Simulation summary

Calculations on the loss of one H atom from adsorbed H2O to the Mo(110) surface, leaving OH* and H*, at an oxygen precoverage of 15.2 atoms per nm² (slab area 1.12 × 10⁻¹⁴ cm² per cell) with harmonic transition-state theory on rev-vdW-DF2 (remark: this method missed its lab check on clean surfaces' barriers; the barrier may be too high, as the path starts above the reactants' lowest state; the surface itself rearranges; the layer rearranges into a higher form than its reference, and a lower one may exist) yield a base-10 logarithm of the reaction probability per incident gas molecule at 300 °C, if not blocked by the layer of -30.4.

Calculations on the reaction Ru(C6H6)(chd)* → Ru(cyclo[CCHCHCHCHCH])(chd)* + H* on Ru(0001) precovered with 7.5 O per nm² (1.59 nm² cell, chd: 1,3-cyclohexadiene) with harmonic transition-state theory on r²SCAN+rVV10//rev-vdW-DF2 (remark: the same calculation in rev-vdW-DF2 missed its lab check on clean surfaces' barriers; the barrier may be too high, as the path starts above the reactants' lowest state; any barrier to entering the layer is left out; may be too fast, as any rise to the separated fragments isn't counted) yield a base-10 logarithm of the reaction probability per incident gas molecule at 300 °C, if not blocked by the layer of 0.0.